a-InGaZnO4 (low density, 4.75 g/cc), O atom (bonded to 3 In and 1 Zn; 2.91 Å from the defect) at interstitial H (charge +1; as a hydroxyl; nearest metals Zn at 2.3 Å, Zn at 2.4 Å, In at 2.6 Å, Zn at 2.7 Å and Ga at 2.9 Å) by r2SCAN meta-GGA (remark: such values missed their lab check; a learned potential made the glass) => quadrupole coupling C_Q of ¹⁷O -3.02 MHz, field-gradient asymmetry η 0.83
amorphous 1:3:6 indium-gallium-zinc oxide, O atom (bonded to 1 In and 2 Zn at 1.89 to 2.05 Å), defect-free, quenched sample 4 by r2SCAN with semicore states (remark: such values missed their lab check; a learned potential made the glass; the sign means little, as η is near 1) => quadrupole coupling C_Q of ¹⁷O -3.72 MHz
amorphous 10:1:1 indium-gallium-zinc oxide, O atom (bonded to 4 In; 3.90 Å from the defect) at interstitial H (charge +1; as a hydroxyl; nearest metals In at 2.6 Å, In at 2.6 Å, In at 3.0 Å, In at 3.1 Å and In at 3.2 Å) by r2SCAN meta-GGA (remark: such values missed their lab check; a learned potential made the glass; includes a lasting rearrangement of the glass) => quadrupole coupling C_Q of ¹⁷O -3.85 MHz, field-gradient asymmetry η 0.81